PBEsol predicts that monoclinic Si7C (C2/m, monoclinic) has a density of states within about 0.4 eV of the Fermi energy of 0.103 states/eV per atom.
revPBE gives a Ge_Si center (8-fold site) in tetragonal BaIn4Si3 (P4/mmm, tetragonal) (Ge doping level: 8.33%) a density of states within about 0.4 eV of the Fermi energy of 0.484 states/eV per atom.
PBE gives NbW3S4Se4 (P3m1) a density of states within about 0.4 eV of the Fermi energy of 0.211 states/eV per atom.
PBEsol gives W substituting for Mo (site 1 of 2) in δ-MoN (P63mc) (1 in 16) a density of states within about 0.4 eV of the Fermi energy of 0.401 states/eV per atom.
r²SCAN predicts that a C_N center (next to 1 Nb and 3 Ti) in trigonal NbTiN2 (P3m1, trigonal) (C doping level: 25%) has a density of states within about 0.4 eV of the Fermi energy of 0.621 states/eV per atom.
PBE gives an Y_Ca center in hexagonal CaCu5 (P6/mmm, hexagonal) (1/6 substitution) a density of states within about 0.4 eV of the Fermi energy of 0.404 states/eV per atom.
BLYP predicts that tetragonal GeSi2C2Sn (I-4m2, tetragonal) has a density of states within about 0.4 eV of the Fermi energy of 0.107 states/eV per atom.
r²SCAN predicts that a V_Ta[0] center (site 1 of 3) in monoclinic TaNbP2 (Cm, monoclinic) (36-atom supercell) has a density of states within about 0.4 eV of the Fermi energy of 0.352 states/eV per atom.
PBEsol predicts that a neutral Ni vacancy in MnFePtNi (P4mm) (32-atom cell) has a density of states within about 0.4 eV of the Fermi energy of 0.918 states/eV per atom, a near-E_F spin polarization of -27.61 %, a net μ_spin per cell of 58.37 μB and a highest spin moment of any atom of 3.431 μB.
revPBE+D3(BJ) gives a B_C center (site 3 of 3) in trigonal GeSi8C3 (P3m1, trigonal) (1/9 substitution) a density of states within about 0.4 eV of the Fermi energy of 0.155 states/eV per atom.
PBE predicts that spinel ZnNi2O4 has a density of states within about 0.4 eV of the Fermi energy of 0.519 states/eV per atom, a near-E_F spin polarization of 88.96 % and a highest spin moment of any atom of 0.786 μB.
LDA predicts that a H_O center (next to 2 Fe) in tetragonal Ba2FeTaO6 (P4/mmm, tetragonal) (H doping level: 16.7%) has a density of states within about 0.4 eV of the Fermi energy of 0.358 states/eV per atom and a near-E_F spin polarization of -54.97 %.
PBE gives a V_Na[0] center in C15 NaAu2 (24-atom supercell) a density of states within about 0.4 eV of the Fermi energy of 0.263 states/eV per atom.
LDA gives a Ga_Ge center (next to 1 Ge and 3 Si) in trigonal SnGe2Si5 (P3m1, trigonal) (1/8 substitution) a density of states within about 0.4 eV of the Fermi energy of 0.095 states/eV per atom.
LDA gives hexagonal LuThAl6 (P-6m2, hexagonal) a density of states within about 0.4 eV of the Fermi energy of 0.328 states/eV per atom.
PBE gives a Mo_Hf center in trigonal HfZrCN (P3m1, trigonal) (1/9 substitution) a density of states within about 0.4 eV of the Fermi energy of 0.312 states/eV per atom.